{"compound": "(2×2)-O_fcc/Ir(111) at θ_O = 0.25", "system": "surface O atom (bonded to Ir, and to C of the adsorbate; 0.8 Å above the adsorbate-free surface's top heavy atom) beside intact adsorbed hexafluorobutadiene, coverage 0.98 per nm²", "method": "r²SCAN+rVV10", "remark": "at best metastable, as a reacted form is lower; a bond of the surface opens", "O–Ir bond length [Å]": 2.06, "oxygen–carbon bond distance to the adsorbate [Å]": 1.29}